Computed values

r2SCAN+rVV10 run on OSSn (#15) finished: density = 4.92 g/cm³, energy above competing phases = 187 meV/atom, cohesive energy = 4.18 eV/atom [measured: OSSn (phase not stated): density 5.31 g/cm³ (experimental, not X-ray)]
DFT-r2SCAN run on Mg2Ta9Be36C28 (P4/mmm) finished: formation energy = -0.34 eV per atom
PBEsol+DMFT at 600 K with a fixed double counting, paramagnetic run on CoNi₂Zn (#139), double counting: fixed, kelvin: 600 finished: paramagnet's gap by DMFT = 0.0 eV, mass enhancement by DMFT = 3.30, electronic heat capacity coefficient γ by DMFT, per formula unit = 106.8 mJ/(mol K²), paramagnet's largest lasting local moment along one axis by DMFT = 1.20 μB, largest instantaneous local moment along one axis by DMFT = 1.69 μB
r2SCAN+rVV10 run on PdTe4 (Pmna) finished: bulk modulus = 41 GPa
DFT-r2SCAN run on ordered Hf₀.₅Ti₀.₅Mn₂(011̄2) (#160) finished: surface energy = 2.27 J/m²
r2SCAN+rVV10 run on RhZn3Sb3 (P21/m) finished: volume = 19.7 Å³ per atom
DFT-r2SCAN run on YCu3Ge2 (Pmmn) finished: formation energy = -0.41 eV per atom
DFT-r2SCAN run on Cu₆Sn (#166) finished: formation energy = 0.12 eV per atom
DFT-r2SCAN run on Pd7Se2 (P21/c) finished: density = 10.54 g/cm³, energy above competing phases = 17 meV/atom, cohesive energy = 3.92 eV/atom, states at Fermi level = 0.47 per eV per atom
DFT-r2SCAN run on BaSe₄SnZn (#125) finished: density = 4.98 g/cm³, energy above competing phases = -6 meV/atom, cohesive energy = 3.56 eV/atom [measured: BaSe4SnZn (orthorhombic): density 5.081 g/cm³ (calculated from X-ray cell)]
DFT-PBEsol run on WNiP (P-62m) finished: volume = 12.1 Å³ per atom
r2SCAN+rVV10 run on Co₂O₆Te (#162) finished: net magnetic moment = 0.00 μB per atom
DFT-HSE06 run on BiUO4 (R-3m) finished: formation energy = -2.55 eV per atom
DFT-r2SCAN run on CrCuFePtW₄ (#11) finished: volume = 14.7 Å³ per atom
r2SCAN+rVV10 run on BiAl3O6 (R-3) finished: formation energy = -2.80 eV per atom
r2SCAN+rVV10 run on Ge₂P₄Si (#148) finished: net magnetic moment = 0.00 μB per atom
DFT-r2SCAN run on half-Heusler TiPtGe (F-43m) finished: net magnetic moment = 0.00 μB per atom
r2SCAN+rVV10 run on CdHg₂STe₂ (#36) finished: formation energy = -0.31 eV per atom
DFT-r2SCAN run on RbK3Na2Al2H12 (Pn-3m) finished: energy to give off H2 = 1.11 eV per molecule, mass that the first step gives off as H2 = 3.20 %
DFT-r2SCAN run on GeV₈W(211̄) (#10) finished: work function = 4.66 eV
r2SCAN+U run on HfO₄W (#26) finished: volume = 13.6 Å³ per atom
r2SCAN+U run on F₄Fe₃GaO₄ (#6) finished: formation energy = -2.20 eV per atom
DFT-r2SCAN run on Ba₂BiNbO₆ (#225) finished: density = 7.01 g/cm³, energy above competing phases = 38 meV/atom, cohesive energy = 5.66 eV/atom
r2SCAN+U run on Cu₂MnO₆Ti (#10) finished: formation energy = -1.85 eV per atom